{"formula": "amorphous In-Ga-Zn-O (In:Ga:Zn = 3:1:2)", "case": "nearest metal to an H on metal at interstitial H (charge -1)", "xc": "LAK on r2SCAN geometries", "remark": "such values missed their lab check, which had only other elements; a learned potential made the glass; some sites include a lasting rearrangement of the glass; most sites probably have a lower form", "average magnitude of C_Q = e²qQ/h for ¹¹⁵In over 10 sites where the species is In [MHz]": 327, "min abs(C_Q) for ¹¹⁵In over 10 sites where that atom is In [MHz]": 180, "maximum magnitude of the ¹¹⁵In quadrupolar coupling constant C_Q over 10 In sites [MHz]": 571, "1σ variation over 10 In sites in the unsigned ¹¹⁵In NMR quadrupolar coupling C_Q [MHz]": 127, "mean abs(C_Q) of ¹¹⁵In over 4 sites coordinated by 4 O and 1 H [MHz]": 321, "mean abs(C_Q) of ¹¹⁵In over 6 sites coordinated by 5 O and 1 H [MHz]": 330}
{"formula": "amorphous In-Ga-O with In:Ga = 3:1", "case": "metal atom (of those within 4 Å) whose 1s level changes most at interstitial H (charge +1)", "xc": "HSE06 on r2SCAN geometries", "remark": "such values missed their lab check, which had only other elements; a learned potential made the glass; some sites include a lasting rearrangement of the glass", "average magnitude of C_Q = e²qQ/h for ¹¹⁵In over 25 sites where the species is In [MHz]": 190, "min abs(C_Q) for ¹¹⁵In over 25 sites where that atom is In [MHz]": 60, "maximum magnitude of the ¹¹⁵In quadrupolar coupling constant C_Q over 25 In sites [MHz]": 348, "1σ variation over 25 In sites in the unsigned ¹¹⁵In NMR quadrupolar coupling C_Q [MHz]": 67, "mean magnitude of the ¹¹⁵In quadrupolar coupling constant C_Q over the 8 sites coordinated by 5 O [MHz]": 180, "mean magnitude of the ¹¹⁵In quadrupolar coupling constant C_Q over the 15 sites coordinated by 6 O [MHz]": 196}
{"formula": "amorphous InGaZnO₄ generated with a cooling rate of 270 K/ps", "case": "metal atom (of those within 4 Å) whose 1s level changes most at an O vacancy (charge +2)", "xc": "HSE06 on r2SCAN geometries", "remark": "such values missed their lab check, which had only other elements; a learned potential made the glass; some sites aren't minima in HSE06; some sites include a lasting rearrangement of the glass", "average magnitude of C_Q = e²qQ/h for ¹¹⁵In over 14 sites where the species is In [MHz]": 307, "min abs(C_Q) for ¹¹⁵In over 14 sites where that atom is In [MHz]": 137, "maximum magnitude of the ¹¹⁵In quadrupolar coupling constant C_Q over 14 In sites [MHz]": 535, "1σ variation over 14 In sites in the unsigned ¹¹⁵In NMR quadrupolar coupling C_Q [MHz]": 107, "mean magnitude of the ¹¹⁵In quadrupolar coupling constant C_Q over the 8 sites coordinated by 5 O [MHz]": 287}
{"formula": "amorphous In-Ga-O with In:Ga = 2:1", "case": "metal with a share of the trapped electrons at interstitial H (charge -1; with two electrons trapped on metals)", "xc": "DFT-r2SCAN", "remark": "such values missed their lab check, which had only other elements; a learned potential made the glass; some sites may ionize in a larger cell; some sites aren't minima in HSE06; some sites include a lasting rearrangement of the glass; most sites are probably less stable than at charge +1", "mean magnitude of the ¹¹⁵In quadrupolar coupling constant C_Q over the 12 sites coordinated by 5 O [MHz]": 233}
{"formula": "amorphous In-Ga oxide (In:Ga = 1:1)", "case": "metal with a share of the trapped electrons at an O vacancy (charge 0)", "xc": "LAK on r2SCAN geometries", "remark": "such values missed their lab check, which had only other elements; a learned potential made the glass; some sites may ionize in a larger cell; some sites aren't minima in HSE06; some sites include a lasting rearrangement of the glass", "mean magnitude of the ¹¹⁵In quadrupolar coupling constant C_Q over the 7 sites coordinated by 5 O [MHz]": 205}
{"formula": "amorphous In-Zn-O with In:Zn = 2:1", "case": "metal with a share of the trapped electrons at interstitial H (charge -1; with two electrons trapped on metals)", "xc": "HSE06 on r2SCAN geometries", "remark": "such values missed their lab check, which had only other elements; a learned potential made the glass; most sites may ionize in a larger cell; some sites aren't minima in HSE06; most sites include a lasting rearrangement of the glass; most sites are probably less stable than at charge +1", "average magnitude of C_Q = e²qQ/h for ¹¹⁵In over 49 sites where the species is In [MHz]": 242, "min abs(C_Q) for ¹¹⁵In over 49 sites where that atom is In [MHz]": 86, "maximum magnitude of the ¹¹⁵In quadrupolar coupling constant C_Q over 49 In sites [MHz]": 462, "1σ variation over 49 In sites in the unsigned ¹¹⁵In NMR quadrupolar coupling C_Q [MHz]": 94, "mean magnitude of the ¹¹⁵In quadrupolar coupling constant C_Q over the 10 sites coordinated by 3 O [MHz]": 287, "mean magnitude of the ¹¹⁵In quadrupolar coupling constant C_Q over the 32 sites coordinated by 4 O [MHz]": 243}
{"formula": "amorphous In-Ga-Zn-O (In:Ga:Zn = 2:1:3)", "case": "metal with a share of the trapped electrons at an O vacancy holding one H (charge -1; with two electrons trapped on metals)", "xc": "HSE06 on r2SCAN geometries", "remark": "such values missed their lab check, which had only other elements; a learned potential made the glass; most sites may ionize in a larger cell; some sites aren't minima in HSE06; some sites include a lasting rearrangement of the glass; most sites are probably less stable than at charge +1", "average magnitude of C_Q = e²qQ/h for ¹¹⁵In over 27 sites where the species is In [MHz]": 334, "min abs(C_Q) for ¹¹⁵In over 27 sites where that atom is In [MHz]": 176, "maximum magnitude of the ¹¹⁵In quadrupolar coupling constant C_Q over 27 In sites [MHz]": 595, "1σ variation over 27 In sites in the unsigned ¹¹⁵In NMR quadrupolar coupling C_Q [MHz]": 109, "mean magnitude of the ¹¹⁵In quadrupolar coupling constant C_Q over the 4 sites coordinated by 3 O [MHz]": 343, "mean magnitude of the ¹¹⁵In quadrupolar coupling constant C_Q over the 16 sites coordinated by 4 O [MHz]": 330}
{"formula": "amorphous In-Ga-Zn-O (In:Ga:Zn = 3:1:1)", "case": "nearest metal to an H on metal at interstitial H (charge -1)", "xc": "DFT-r2SCAN", "remark": "such values missed their lab check, which had only other elements; a learned potential made the glass; some sites aren't minima in HSE06; some sites include a lasting rearrangement of the glass; most sites probably have a lower form", "average magnitude of C_Q = e²qQ/h for ¹¹⁵In over 18 sites where the species is In [MHz]": 271, "min abs(C_Q) for ¹¹⁵In over 18 sites where that atom is In [MHz]": 129, "maximum magnitude of the ¹¹⁵In quadrupolar coupling constant C_Q over 18 In sites [MHz]": 434, "1σ variation over 18 In sites in the unsigned ¹¹⁵In NMR quadrupolar coupling C_Q [MHz]": 81, "mean abs(C_Q) of ¹¹⁵In over 4 sites coordinated by 4 O and 1 H [MHz]": 264, "mean abs(C_Q) of ¹¹⁵In over 14 sites coordinated by 5 O and 1 H [MHz]": 272}